First-principles data

At the DFT (PBEsol) level, Ba2Al3Sn [Pmm2, no. 25] shows a bulk modulus of 41 GPa.